DFT results

HSE06 on r²SCAN geometries predicts that C-site vacancy at the core of the Si-core basal 30° partial (Shockley type) in SiC [P6₃mc] (4H polytype, Burgers vector 1/3⟨1-100⟩, line along ⟨11-20⟩, glide plane (0001), core structure: glide set, with its core atoms paired along the line, one defect per 12.3 Å of line) (remark: the same calculation in r2SCAN missed its lab check in Si) has a binding energy to the dislocation (positive if they attract, Fermi level at mid-gap, charge 0 at the core and +2 in the bulk) of 2.06 eV, a binding energy to the dislocation (positive if they attract, charge +2) of 1.08 eV, a binding energy to the dislocation (positive if they attract, charge +1) of 1.71 eV, a binding energy to the dislocation (positive if they attract, charge 0) of 2.32 eV and a binding energy to the dislocation (positive if they attract, charge -1) of 2.30 eV.
ωB97M-V/SMD//B3LYP-D4 with no outer waters predicts that the aqueous conversion of [ZrF2(OH)2(H2O)2] (distorted octahedral, singlet) to [ZrF2(OH)2(H2O)3] (pentagonal bipyramidal, singlet) (balanced by liquid water) (remark: not checked against measurements) has a standard Gibbs energy change at 25 °C of 24.1 kJ/mol.
RPBE predicts that Pd_6 adsorbed on the (2×2) O(hcp)/Ru(0001) surface at 0.25 ML O coverage (unreacted with the surface) (remark: the same calculation in r2SCAN+rVV10 missed its lab check; a larger cell may hold a lower, longer shape; rests on an intact structure that is metastable against reacting with the surface) has an energy of the heaped or upright form less the flat-lying form of 0.49 eV.
r2SCAN predicts that the Al_Ir-C_i pair in Ir [Fm-3m] (108-site supercell, 3.40 Å apart, sharing 3 host neighbours, C beside 6 Ir) has a shortest C-Ir distance of 2.03 Å.
ωB97M-V//ωB97X-D3(BJ) predicts that gaseous ReO⁻ (quintet, anion of: rhenium monoxide) (remark: the triplet is spin-contaminated, so the true gap may differ much) has an electronic energy of the triplet relative to the quintet of 0.54 eV.
optB86b-vdW predicts that a 5-layer stack of MoS2 in AbA BcB CbC BcB CaC stacking (sites lettered from the bottom, anions in capitals) (remark: not checked against measurements) has a lattice constant (fixed at the lone layer's) of 3.161 Å, an interlayer binding energy (per interface) of 25.28 meV/Å², an electrostatic potential step (vacuum above minus below) of -118.3 mV and an out-of-plane 2D polarization (positive upward) of -1.047 pC/m.
r²SCAN molecular dynamics predicts that the recoil ejection of Cl from the surface of H-terminated Si(100)-(2×1) (one H per dimer atom) after addition of 0.8 HCl per nm² (kick along the outward normal to the Cl atom, which has 1 Cl-Si bond to the surface and is outermost, 1.18 nm² cell at 0 K, one trajectory after a recoil of 5.014 eV) has a force pulling the Cl back (at 10.17 fs) of 2.49 eV/Å, a force pulling the Cl back (at 22.44 fs) of 2.25 eV/Å, a force pulling the Cl back (at 35.64 fs) of 1.82 eV/Å, a force pulling the Cl back (at 53.24 fs) of 1.13 eV/Å and a force pulling the Cl back (at 77.44 fs) of 0.46 eV/Å.
r2SCAN gives an O atom (bonded to 1 In, 1 Ga and 2 Zn; 3.08 Å from the defect) at interstitial H (charge -1; as a hydroxyl; nearest metals Ga at 2.4 Å, Zn at 2.6 Å, In at 2.8 Å, Ga at 3.1 Å and Zn at 3.3 Å) in glassy InGaZnO₄ (remark: not checked against measurements; a learned potential made the glass; metals trap two of the electrons, and in HSE06 such forms are almost never as stable as charge +1; includes a lasting rearrangement of the glass; without the cell's charged background, about 0.2 eV higher per unit of positive charge; with the core hole its sign may differ) an initial-state O 1s binding-energy shift (relative to its element's mean in the defect-free film) of 0.50 eV and an initial-state O 1s binding-energy shift (relative to the same atom without the defect) of 0.02 eV.